Calculated properties

HSE06 hybrid DFT run on charge-compensated Sc-doped tetragonal HfO2 (P42/nmc) with Sc on 18.8% of cation sites and vacancies on 4.69% of O sites, stress-free, one quasi-random Hf26Sc6O61 cell (remark: not checked against measurements; the tetragonal cell is distorted, and is tetragonal only on average; nearer to cubic than to tetragonal) finished: mean optical permittivity = 4.35
ωB97M-V//ωB97X-D3(BJ) run on the gas-phase dissociation NiPr2 → CH3CHNCH(CH3)2 + CH3, parent molecule: diisopropylaminyl radical (remark: not checked against measurements) finished: bond dissociation energy at 0 K = 0.79 eV